Simulation summary

r2SCAN predicts that Mg substituting for Ga at the Ga core of a 30° Shockley partial in GaP [F-43m] (Burgers vector 1/6⟨112⟩, line along ⟨110⟩, glide plane (111), core structure: glide set, with its core atoms paired along the line, one defect per 15.4 Å of line) has a shortest interatomic distance from Mg in the bulk crystal (charge state -1) of 2.46 angstrom and a q_Löwdin(Mg), bulk, defect charge -1 of 1.44 e.
r2SCAN gives Mg on Ga's site at the Ga core of the 90° Shockley partial in GaSb [F-43m] (Burgers vector 1/6⟨112⟩, line along ⟨110⟩, glide plane (111), core structure: glide set, with the double-period reconstruction, one defect per 17.3 Å of line) a shortest bond length of Mg at the dislocation core in the -1 charge state of 2.78 angstrom, a Loewdin partial charge of the magnesium atom at the dislocation core, for overall defect charge -1 of 1.35 e, a core-centre distance of the minimum-energy site, charge -1 of 3.3 angstrom and an excess Voronoi volume of its most stable site in the clean dislocation core, for charge state -1 of 6.4 %.